DFT results

| Compound | System | Method | Remark | Ground-state partial charge on C from Bader analysis [e] | C Bader charge (core-hole state, incl. hole charge) [e] | Change in adsorbate Bader electron population from the ground state to the core-hole state (overestimates electron transfer) |
|---|---|---|---|---|---|---|
| OH-terminated amorphous SiO2 (4.1 OH nm⁻²) | C atom (in a molecule with no bond to the surface; bonded to 3 H and C) of intact adsorbed EtI, coverage 0.69 per nm² | r²SCAN on r²SCAN+rVV10 geometries | one small patch, and a learned potential made the glass; the surface is metastable, as it has a lower form | 0.00 | -1.12 | 0.07 |